DFT results

compound	system	functional	remark	activation energy relative to the separately adsorbed reactants [eV]
the reaction Ti(N(CH3)2)N* + H* → TiN* + HN(CH3)2* on N/Ti-terminated TiN(100)	-	rev-vdW-DF2	this method missed its lab check; the saddle is only one stage's, and another may be higher; DFT didn't follow the whole path	1.07
cyclo[C(CC)CCC(CH)CHCH]* + O* → cyclo[C(C)CCC(CC)CHCH]* + OH* on Ru(10-15)	-	optB88-vdW//rev-vdW-DF2	the same calculation in rev-vdW-DF2 missed its lab check	1.80
the reaction Mo(PhEt)* + O* → Mo* + cyclo[C(CH2CH3)(O)CHCHCHCHCH]* on Mo(110)	PhEt: ethylbenzene	r2SCAN+rVV10//rev-vdW-DF2	the same calculation in rev-vdW-DF2 missed its lab check; the saddle is only one stage's, and another may be higher; the barrier may be far too high, as the path may not begin at the reactant's lowest pose; DFT didn't follow the whole path	3.04
surface step Ir(CH2CHCH2)(CO)3* + O* → Ir(CO)3* + CH2CH(CH2)O* on the (211) face of iridium	-	RPBE//rev-vdW-DF2	the barrier may be far too high, as the path may not begin at the reactant's lowest pose; only an estimate, as no saddle converged; further bonds break past the saddle	1.79